DFT results

Within HSE06 with spin-orbit coupling, CaFe$_3$NiP$_{12}$ in R$\bar{3}$, #148 is found to have a band gap by HSE06 with spin-orbit coupling of 0.06 eV and an inversion energy by HSE06 (negative if inverted) of 0.06 eV.

SrPt in P6$_3$/mmc, #194 was studied in HSE06 with spin-orbit coupling, where its band gap by HSE06 with spin-orbit coupling equals 0.00 eV, its inversion energy by HSE06 (negative if inverted) equals -1.84 eV and its topological band gap by HSE06 equals 0.00 eV.

Within HSE06 with spin-orbit coupling, TlPb$_2$BiSe$_4$ in R$\bar{3}$m, #166 is found to have a band gap by HSE06 with spin-orbit coupling of 0.15 eV and a topological band gap by HSE06 of 0.15 eV.

rhombohedral GST124 was studied in HSE06 with spin-orbit coupling, where its band gap by HSE06 with spin-orbit coupling equals 0.07 eV, its inversion energy by HSE06 (negative if inverted) equals 0.07 eV and its topological band gap by HSE06 equals 0.00 eV.

Within HSE06 with spin-orbit coupling, Pb3ZnO4 in P-43n is found to have a band gap by HSE06 with spin-orbit coupling of 0.00 eV, an inversion energy by HSE06 (negative if inverted) of -0.09 eV and a topological band gap by HSE06 of 0.00 eV.

PtSb$_2$Te$_5$ in R$\bar{3}$m, #166 was studied in HSE06 with spin-orbit coupling, where its band gap by HSE06 with spin-orbit coupling equals 0.00 eV, its inversion energy by HSE06 (negative if inverted) equals -0.20 eV and its topological band gap by HSE06 equals 0.00 eV.